hexagonal PdPtGe(101̄0) surface (space group P6₃mc), film thickness 7.1 Å / DFT-PBEsol / vacuum work function: 4.66 eV
monoclinic ordered Zr₀.₅Ti₀.₅GeO₄ (space group P2), Si_Ge defect (site 1 of 2), 1/4 substitution / DFT-HSE06 / theoretical largest spacing between adjacent energy levels near the Fermi level: 4.403 eV / theoretical gap between the highest occupied and lowest unoccupied levels: 4.403 eV
La2RuZn4 (space group P4/nmm) / DFT-PBEsol / mean density of states in a window of roughly ±0.4 eV centred on EF: 0.426 states/eV per atom
monoclinic ordered Hf₀.₇₅Ti₀.₂₅Se₂ (space group P2/m), 2D sheet, 2L / rVV10 / cleaving energy: 0.41 J m⁻²
Zr₂TiTe₆, 2D sheet / BEEF-vdW (remark: doubtful) / mean density of states in a window of roughly ±0.4 eV centred on EF: 0.351 states/eV per atom
orthorhombic ordered In₀.₈Al₀.₂P₀.₈Sb₀.₂(100) surface (space group Imm2), film thickness 8.4 Å / DFT-PBEsol / theoretical direct band gap: 0.716 eV
rhombohedral silver chloride (AgCl) (space group R3m), (112̄0) slab, film thickness 8.4 Å / rev-vdW-DF2 / ionisation energy: 6.74 eV [measured: AgCl (Fm-3m): ionisation energy = 6 eV (photoemission threshold)]
Hf6O (space group P-31m) / DFT-r2SCAN / mean density of states in a window of roughly ±0.4 eV centred on EF: 0.568 states/eV per atom